First-principles data

At the r2SCAN level, Hf2ZrGe (Cmcm) shows a ⟨V_Bader⟩(Hf) of 20.3 Å³, a ⟨V_Bader⟩(Zr) of 18.3 Å³ and a ⟨V_Bader⟩(Ge) of 24.0 Å³.